Calculated properties

a-SiO2 with OH coverage of 4.1 nm⁻², surface O atom (bonded to Si; accepting an H bond from N, accepting an H bond from O; 0.4 Å below the adsorbate-free surface's top heavy atom) beside reacted SiMe3(NEt2) (turned into C7H20NSi (with H from the slab, with no bond to the surface)), areal coverage of 0.69 per square nanometer; r²SCAN ΔSCF on r²SCAN+rVV10 geometries (remark: its lab check passed, but had no case like this; one small patch, and a learned potential made the glass; the surface is metastable, as it has a lower form; other products may be lower); O 1s binding energy (referenced to the vacuum level of the adsorbate-free surface, calibrated to one measured line): 535.85 eV; binding energy offset of the oxygen 1s photoemission peak from the substrate's own peak: -2.35 eV; initial-state contribution to the substrate-referenced oxygen 1s binding-energy shift: -1.86 eV; final-state relaxation term in BE(O 1s) − BE(substrate O 1s): -0.49 eV